Simulation summary

formula	symmetry	case	theory	remark	result
orthorhombic Pd2Cu	Immm, no. 71	-	DFT-r2SCAN	-	weighted surface energy γ̄ (Wulff shape) 1.606 J/m²; flatness of the minimum-surface-energy crystal shape 1.01; crystal elongation from the Wulff construction 1; equilibrium morphology sphericity 0.93; formation energy of a 5 nm nanoparticle 0.120 eV atom⁻¹
orthorhombic BiAlTe	Pnma, no. 62	start: r²SCAN	GW (G0W0@r²SCAN)	-	theoretical E_gap 1.7 eV
triclinic HfSn15H64	P1, no. 1	-	DFT-HSE06	-	theoretical min. direct gap 4.71 eV; theoretical SOC-corrected band gap 4.67 eV
tetragonal Sc3Ge2	P4/mbm, no. 127	silicon interstitial (Si_i)	DFT-r2SCAN	-	volume change on inserting one Si atom 14.6 Å³; change in total magnetization of the cell upon insertion of one Si atom 0.77 μB
zircon-type hafnium silicate	-	-	DFT-r2SCAN	-	crystal elongation from the Wulff construction 1.447; flatness of the minimum-surface-energy crystal shape 1; area fraction of the dominant facet family in the Wulff shape 54 %; weighted surface energy γ̄ (Wulff shape) 1.42 J/m²; formation energy of a 5 nm nanoparticle -3.341 eV atom⁻¹; equilibrium morphology sphericity 0.89
La2NiGa10	I4/mmm	-	r²SCAN+rVV10, Reuss's bound at 300 K	-	r2SCAN Reuss-averaged bulk modulus at 300 K 80.2 GPa
tetragonal BeGa2GeN4	I-42m, no. 121	-	DFT-HSE06	-	theoretical min. direct gap 3.85 eV; theoretical SOC-corrected band gap 3.84 eV
wurtz-kesterite Li2ZnSnSe4	-	-	r²SCAN+rVV10	-	hydrogenic donor binding energy 74.8 meV; donor Bohr radius 12.2 Å; static dielectric constant for point-charge screening 8.0
Y3Cu3Sb4	I-43d	(310) surface	r²SCAN+rVV10	-	work function 4.2 eV
hexagonal Nb5Si3N	P63/mcm, no. 193	-	DFT-r2SCAN	-	formation enthalpy -0.9 eV atom⁻¹
Sc4CS2	Cmmm	-	DFT-r2SCAN	-	net magnetization 0.0 μB/atom
tetragonal Ba11Sr4YO16	I4/mmm, no. 139	-	r²SCAN0	-	ρ 5.88 g/cm^3; energy relative to competing phases 65 meV per atom
hexagonal CdTi3N2	P63/mmc, no. 194	-	DFT-r2SCAN	-	ρ 6.19 g/cm^3; energy relative to competing phases 20 meV per atom; cohesive energy (E_coh) 5.50 eV atom⁻¹; density of states at the Fermi energy 0.29 per eV per atom
PrNi2Si2	I4/mmm	-	DFT-r2SCAN	4f moments left out	net magnetization 0.0 μB/atom
tetragonal Ti2MoIn	P4/mmm, no. 123	-	DFT-r2SCAN	-	surface energy of the most stable facet and termination 1.20 J/m²; work function Φ for the most stable facet and termination 3.96 eV
trigonal TaGeSi	P3212, no. 153	-	DFT-r2SCAN	-	ρ 10.25 g/cm^3; energy relative to competing phases 84 meV per atom; cohesive energy (E_coh) 5.80 eV atom⁻¹; density of states at the Fermi energy 0.40 per eV per atom